Calculated properties

Crystal, System, Method, Remark, "Core-level C 1s binding-energy shift (relative to C bonded to 2 H and 2 C in gaseous Ir(MeCp)(chd), after adding the adsorbate-free surface's work function) [eV]"
bare Ir(111), "C atom (bonded to 2 H and 2 C; one of 2 alike) of intact adsorbed (1,3-cyclohexadiene)(methylcyclopentadienyl)iridium, coverage 0.98 per nm²", RPBE ΔSCF on r2SCAN+rVV10 geometries, "not checked against measurements; partly dissociated, with a bond stretched by over 18%; the hole is probably overscreened in this small cell; a charge-transfer final state, so the main line may lie higher", 1.01